Simulation summary

Task: estimate the HSEsol result for Mg$_2$AlTaO$_6$ [R3, No. 146] (on the lattice of Mg2ScTaO6).
Answer: computed band gap 5.71 eV

Q: What does LAK give for ordered Sn$_{0.5}$Ge$_{0.5}$GaP$_2$ [Fmm2, No. 42]?
A: The computed band gap is 0.00 eV.

Task: estimate the GW (G0W0 from r²SCAN) result for Ba3V2O8 [R-3m] (+2% biaxial strain in the (0001) plane).
Answer: computed band gap 6.22 eV
When unstrained Ba3V2O8 (rhombohedral, R-3m) is measured, the optical gap is 4.0 eV (fundamental absorption boundary, optical absorption).

Task: estimate the HSE12 result for TiNi$_4$Al$_5$ [P4/mmm, No. 123] (+2% biaxial strain in the (001) plane, other dimensions held).
Answer: computed band gap 0.00 eV

Q: What does PBEsol+DMFT give for Pt$_2$NiAg$_3$ [C2/m, No. 12] (on the lattice of Pt2NiCu3)?
A: The computed band gap is 0.00 eV.

Q: What does MS1 give for fcc argon (at 2 GPa)?
A: The computed band gap is 10.21 eV.
As measured, Ar (fcc, Fm-3m) at ambient pressure has a band gap of 14.2 eV.

Task: estimate the HSE result for MgGd$_3$O [R-3m, No. 166].
Answer: computed band gap 0.00 eV

Task: estimate the DFT-LDA result for LaCoZn3 [Pm-3m] (at 5 GPa).
Answer: computed band gap 0.00 eV

Q: What does WC give for Mg$_2$YSbO$_6$ [R3, No. 146]?
A: The computed band gap is 3.56 eV.

Task: estimate the HSE result for Ti$_3$MnS$_6$ [R-3, No. 148].
Answer: computed band gap 0.00 eV

Q: What does r²SCAN give for Pb3O4 [Pbam] (+1% uniaxial strain along [100], other dimensions held)?
A: The computed band gap is 1.38 eV.
In experiments on unstrained Pb3O4 (red lead, P42/mbc), the band gap is 2.25 eV.

Task: estimate the HSE result for Ti4AlN3 [P63/mmc] (+1% biaxial strain in the (10-10) plane).
Answer: computed band gap 0.00 eV
Measurements on unstrained Ti4AlN3 (P63/mmc) find a band gap of 0 eV (a metal, no gap).